1. trigonal Tl$_{2}$Pd$_{3}$PtS$_{6}$ (thallium palladium platinum sulfide) (No. 164): r2SCAN meta-GGA main component V$_{zz}$ of the EFG tensor at Tl -17.1 ×10²¹ V/m², (V$_{xx}$ − V$_{yy}$)/V$_{zz}$ at the Tl site 0.00, main component V$_{zz}$ of the EFG tensor at S -5.13 ×10²¹ V/m², (V$_{xx}$ − V$_{yy}$)/V$_{zz}$ at the S site 0.52, absolute value of eQV_zz/h at the sulfur nucleus 8.61 MHz, max. NQR freq. (S) 4.50 MHz
2. LiSn(CO3)(PO4) (P21/m): r2SCAN meta-GGA main component V$_{zz}$ of the EFG tensor at Li -0.18 ×10²¹ V/m², (V$_{xx}$ − V$_{yy}$)/V$_{zz}$ at the Li site 0.87, absolute value of eQV_zz/h at the lithium nucleus 0.174 MHz, max. NQR freq. (Li) 0.097 MHz, main component V$_{zz}$ of the EFG tensor at Sn -8.15 ×10²¹ V/m², (V$_{xx}$ − V$_{yy}$)/V$_{zz}$ at the Sn site 0.70